According to r2SCAN+rVV10, a surface W atom (bonded to 10 W, and to Cl and Mo of the adsorbate; level with the adsorbate-free surface's top heavy atom; one of 2 alike) beside intact adsorbed MoCl5 on bare W(110) slab (surface concentration Γ = 0.88 nm⁻²) (remark: may be in another magnetic state; at best metastable, as a reacted form is lower) has a shortest bond length W-W of 2.66 Å, a longest bond length W-W of 3.22 Å, a bond length W-Cl (to the adsorbate) of 2.52 Å and a bond length W-Mo (to the adsorbate) of 2.63 Å.